An ordered monolayer of the carboxylic acid C7H6O2 (R-COOH → RCOO* + ½ H2, R = phenyl) on bare TiN(100) (3.2 molecules per nm², 2 per cell) was studied in rev-vdW-DF2 (remark: this kind of calculation missed its lab check; such changes were mostly too negative), where its work function difference (coated minus uncoated) equals -0.12 eV.